Calculated properties

When a surface Pd atom (bonded to 9 Pd, and to Cl of the adsorbate; level with the adsorbate-free surface's top heavy atom; one of 6 alike) beside reacted Cl2 (split into 2 × Cl (on Pd)) on clean Pd(111) (coverage = 0.95/nm2) is calculated with r2SCAN+rVV10 (remark: other products may be lower), the shortest Pd–Pd bond length is 2.70 Å, the longest Pd-Pd bond distance is 2.90 Å and the Pd–Cl bond length to the adsorbate is 2.43 Å.